Simulation summary

LaAg5 in F-43m, neutral N interstitial, 24-atom cell, La-rich by BEEF-vdW (remark: doubtful: it includes the strain energy of another functional's geometry) => formation energy E_f 1.52 eV
SnPd5Mg6 in C2/m, No. 12, N_i[0] center, supercell size: 24 atoms, reference: pure elements by PET-OMAD-S (machine-learned potential) (remark: doubtful: it relaxed to a cell whose proportions differ from the given one's by over 8%) => formation energy E_f 0.66 eV
MoNbTa2S8 in Pmm2, No. 25, V_S[0] center (next to 2 Nb and 1 Ta), supercell size: 24 atoms, reference: pure elements by SCAN+rVV10 (remark: doubtful: it includes the strain energy of another functional's geometry) => formation energy E_f 2.63 eV
Ga3In5P6Sb2 in Fmm2, No. 42, Cu_i[0] center, supercell size: 32 atoms, reference: pure elements by PBEsol (remark: doubtful) => formation energy E_f 1.42 eV
Sc2S in P6_3mc, No. 186, V_Sc[0] center (site 1 of 2), supercell size: 24 atoms, chemical potential limit: Sc-rich by r2SCAN => formation energy E_f 1.92 eV
InNiRh2C in P4/mmm, No. 123, V_In[0] center, supercell size: 30 atoms, reference: pure elements by PET-OMat-S (machine-learned potential) => formation energy E_f 1.49 eV
Ni9Fe2Ta in P4/mmm, No. 123, V_Ni[0] center (site 2 of 4), supercell size: 48 atoms, reference: pure elements by PBEsol => formation energy E_f 1.88 eV
Zn4YSr3 in P4/mmm, No. 123, V_Zn[0] center (8-fold site), supercell size: 32 atoms, reference: pure elements by PET-OMat-S (machine-learned potential) => formation energy E_f 0.59 eV